Calculated properties

Ir self-diffusion along the Σ11 (113)[1-10] symmetric tilt grain boundary in fcc Ir was studied in DFT (PBEsol) (remark: the same calculation in r2SCAN missed its lab check), where its energy of formation of an Ir vacancy equals 1.67 eV and its SIA formation energy of Ir equals 6.27 eV.